First-principles data

With DFT (PBEsol), we obtain for Sc3Ag2In in P4/mmm (on the lattice of Sc3Zn2In) a stiffness matrix element C33 of 121.8 GPa, a stiffness matrix element C44 of 66.18 GPa, a Poisson's ratio from the Hill-averaged bulk and shear moduli of 0.341, a longitudinal acoustic velocity (polycrystalline average) of 4.805 km s⁻¹, a vt (polycrystal) of 2.358 km s⁻¹ and a Debye temperature from elastic wave velocities of 294.4 K.